{"compound": "cesium vanadium nitride (CsVN2)", "space_group": "Fd-3m, cubic", "system": "neutral vanadium vacancy, 32-atom cell, from the pure elements", "method": "r2SCAN+rVV10", "defect formation enthalpy ΔHf [eV]": 12.2}
{"compound": "Pt-Ni-Al compound PtNi5Al6", "space_group": "Pmmm, orthorhombic", "system": "neutral nickel vacancy (site 3 of 3), 24-atom cell, from the pure elements", "method": "SevenNet-l3i5 (machine-learned potential)", "defect formation enthalpy ΔHf [eV]": 0.8}
{"compound": "Mo3Se6Te2W", "space_group": "Imm2, orthorhombic", "system": "neutral selenium vacancy (site 2 of 3), 24-atom cell, from the pure elements", "method": "PET-MAD-S 1.6 (machine-learned potential)", "remark": "doubtful: it includes the strain energy of another functional's geometry", "defect formation enthalpy ΔHf [eV]": 3.0}
{"compound": "lead tin telluride (Pb3SnTe4)", "space_group": "Cmmm, orthorhombic", "system": "neutral tellurium vacancy (next to 5 Pb and 1 Sn), 32-atom cell, from the pure elements", "method": "DFT (r2SCAN)", "defect formation enthalpy ΔHf [eV]": 2.3}
{"compound": "lithium yttrium molybdenum oxide (LiYMo3O8)", "space_group": "P3m1, trigonal", "system": "neutral oxygen vacancy (next to 1 Li), 26-atom cell, from the pure elements", "method": "mBEEF", "remark": "doubtful: it includes the strain energy of another functional's geometry", "defect formation enthalpy ΔHf [eV]": 5.8}
{"compound": "Hf-Au-Al compound HfAuAl", "space_group": "F-43m, cubic", "system": "neutral aluminum antisite on the gold site, 48-atom cell, from the pure elements", "method": "PET-OMat-S (machine-learned potential)", "defect formation enthalpy ΔHf [eV]": 2.0}
{"compound": "GeSSe9Sn4", "space_group": "P1, triclinic", "system": "neutral selenium interstitial, 30-atom cell, from the pure elements", "method": "PBEsol+D3(BJ)", "remark": "doubtful: it includes the strain energy of another functional's geometry", "defect formation enthalpy ΔHf [eV]": 0.3}
{"compound": "Sc-Ir-Ga compound Sc3IrGa5", "space_group": "P31m, trigonal", "system": "neutral iridium antisite on the scandium site, 27-atom cell, from the pure elements", "method": "PET-OMat-S (machine-learned potential)", "defect formation enthalpy ΔHf [eV]": 2.3}
{"compound": "Rh7In3", "space_group": "P-1", "system": "neutral Rh vacancy (site 4 of 4), 30-atom cell, In-rich", "method": "hybrid DFT (HSE06)", "remark": "doubtful: it includes the strain energy of another functional's geometry", "defect formation enthalpy ΔHf [eV]": 1.1}
{"compound": "MgCd2Te3", "space_group": "Cm", "system": "neutral Te vacancy (site 5 of 6), 36-atom cell, from the pure elements", "method": "PET-OMat-S (machine-learned potential)", "defect formation enthalpy ΔHf [eV]": 2.7}
{"compound": "Ca2RuNiGe2", "space_group": "P-4m2", "system": "neutral Ge-on-Ca antisite, 24-atom cell, from the pure elements", "method": "DFT (PBEsol)", "defect formation enthalpy ΔHf [eV]": 1.3}
{"compound": "Rh5Sn", "space_group": "Cmmm", "system": "neutral Rh vacancy (site 3 of 3), 36-atom cell, Rh-rich", "method": "hybrid DFT (HSE06)", "remark": "doubtful: it includes the strain energy of another functional's geometry", "defect formation enthalpy ΔHf [eV]": 1.9}
{"compound": "potassium yttrium bismuth sulfide (K2YBiS4)", "space_group": "P2/m, monoclinic", "system": "neutral yttrium vacancy, 32-atom cell, from the pure elements", "method": "PET-OMat-S (machine-learned potential)", "defect formation enthalpy ΔHf [eV]": 9.3}
{"compound": "Zr-Ni-Cu-Zn compound ZrNiCuZn", "space_group": "F-43m, cubic", "system": "neutral nickel vacancy, 32-atom cell, from the pure elements", "method": "r2SCAN-L", "remark": "doubtful: it includes the strain energy of another functional's geometry", "defect formation enthalpy ΔHf [eV]": 0.9}
{"compound": "Mo2STe7W2", "space_group": "P3m1, trigonal", "system": "neutral tellurium vacancy (site 5 of 7), 36-atom cell, from the pure elements", "method": "DFT (PBEsol)", "remark": "doubtful: it includes the strain energy of another functional's geometry", "defect formation enthalpy ΔHf [eV]": 2.1}
{"compound": "Ca3La5", "space_group": "P4/mmm", "system": "neutral Ca vacancy (next to 12 Ca), 32-atom cell, La-rich", "method": "DFT (PBEsol)", "defect formation enthalpy ΔHf [eV]": 1.2}